molybdenum substituted for tungsten at the (114)[1-10] symmetrical tilt grain boundary in C11b-structured WSi2, replacing W at the most open boundary site, coverage of one solute atom per 0.82 nm² by r²SCAN (remark: not checked against measurements) → solute binding energy relative to a substitutional site in bulk WSi2, negative if bound -0.05 eV
phosphorus on W sites in the tetragonal WSi2(110) / N-terminated TiN(111) coincidence interface, one solute per 0.71 nm² of interface, lattice-matched at 4:9 surface cells with a 0.2° twist, mismatch strain of 1.2% and 0.4% taken up by TiN by PBEsol (remark: not checked against measurements; an idealized interface, with no sites tried inside the TiN; the solute relaxes over 1 Å off that site) → ΔE_seg for the lowest-energy segregation site, bulk WSi2 substitutional reference (negative = attractive) -3.86 eV
Ru substituting for W at the coincidence interface of tetragonal WSi2(110) with Ta-terminated WC-type TaN(0001), one solute atom per 0.71 nm², matched at 4:9 surface cells, rotated by 0.2°, TaN strained by 3.1% and 2.3% by RPBE (remark: not checked against measurements; an idealized interface, with no sites tried inside the TaN) → ΔE_seg for the lowest-energy segregation site, bulk WSi2 substitutional reference (negative = attractive) -1.55 eV